First-principles data

formula  symmetry  theory  remark  result
Fe2MnPd  Pmma  DFT (r2SCAN)  -  largest local moment 4.06 Bohr magnetons; net magnetization 2.18 T; absolute spin polarisation at the Fermi level 45 %; energy change from FM to the most stable non-FM ordering 7 meV per magnetic atom
InO3Ru  P21/c  DFT (r2SCAN)  the magnetic order is undecided  largest local moment 0.65 Bohr magnetons; net magnetization 0.21 T; absolute spin polarisation at the Fermi level 100 %; energy change from FM to the most stable non-FM ordering 0.0 meV per magnetic atom
PtSn3Ta2  Pmma  DFT (r2SCAN)  the magnetic order is undecided  largest local moment 0.22 Bohr magnetons; net magnetization 0.01 T; absolute spin polarisation at the Fermi level 17 %; energy change from FM to the most stable non-FM ordering 0.0 meV per magnetic atom
SrSc2O2  P4/nmm  DFT (r2SCAN)  the magnetic order is undecided  largest local moment 0.06 Bohr magnetons; net magnetization 0.02 T; absolute spin polarisation at the Fermi level 3 %